With r2SCAN, of the electrons alone, at long wavelengths, we obtain for orthorhombic AgSCN a refractive index of 1.919 and a birefringence of 0.255.
With r2SCAN, of the electrons alone, at long wavelengths, we obtain for CdAlSbTe (space group R3m) a refractive index of 3.005 and a birefringence of 0.057.
With r2SCAN, of the electrons alone, at long wavelengths, we obtain for ZnNi(CN)4 (space group I-4m2) a refractive index of 1.675 and a birefringence of 0.295.
Calculations on KLaBi2O6 (potassium lanthanum bismuth oxide) (space group R3) with r2SCAN, of the electrons alone, at long wavelengths yield a refractive index of 2.703 and a birefringence of 0.164.
Calculations on SnO2 (space group C2/m) with LDA, of the electrons alone yield a refractive index of 2.073 and a birefringence of 0.169. Experiment gives SnO2 (P42/mnm) a refractive index of 1.997 (at 589 nm). Experiment gives SnO2 (cassiterite, P42/mnm) a size of the birefringence of 0.1 (single crystal, at 589 nm).
With r2SCAN, of the electrons alone, at long wavelengths, we obtain for BaHg(SCN)4 (space group I-4) a refractive index of 1.880 and a birefringence of 0.265.
With r2SCAN, of the electrons alone, at long wavelengths, we obtain for BiNbO4 (bismuth niobium oxide) (space group Pnna) a refractive index of 2.355 and a birefringence of 0.082.
Calculations on Lu2(CN2)3 (space group R32) with r2SCAN, of the electrons alone, at long wavelengths yield a refractive index of 1.910 and a birefringence of 0.589.
Calculations on SrAlSiH (space group P3m1) with r2SCAN, of the electrons alone, at long wavelengths yield a refractive index of 3.358 and a birefringence of 0.357.
With r2SCAN, of the electrons alone, at long wavelengths, we obtain for NaBiF6 (sodium bismuth fluoride) (space group R-3) a refractive index of 1.441 and a birefringence of 0.010.
Calculations on antiferrodistortive SrTiO3 with r2SCAN, of the electrons alone, at long wavelengths yield a refractive index of 2.377 and a birefringence of 0.002. As measured, SrTiO3 (Pm-3m) has a refractive index of 2.4028 (at 600 nm). As measured, SrTiO3 (phase not stated) has a size of the birefringence of 0.001 (single crystal, 99% 18O-substituted, ferroelectric, approximate low-temperature maximum, zero field, rotating analyzer).
With r2SCAN, of the electrons alone, at long wavelengths, we obtain for KAlF4 (space group Pnma) a refractive index of 1.343 and a birefringence of 0.012.
Calculations on AgScS2 (silver scandium sulfide) (space group C2) with r2SCAN, of the electrons alone, at long wavelengths yield a refractive index of 2.845 and a birefringence of 0.156.
Calculations on RbGeF3 (space group Amm2) with r2SCAN, of the electrons alone, at long wavelengths yield a refractive index of 1.578 and a birefringence of 0.106.
With r2SCAN, of the electrons alone, at long wavelengths, we obtain for PbCuScS3 (lead copper scandium sulfide) (space group Cmcm) a refractive index of 3.183 and a birefringence of 0.103.
With r2SCAN, of the electrons alone, at long wavelengths, we obtain for CaYAlO4 (calcium yttrium aluminum oxide) (space group I4mm) a refractive index of 1.953 and a birefringence of 0.032. When CaYAlO4 (I4/mmm) is measured, the refractive index is 1.929 (at 589 nm, greatest principal value).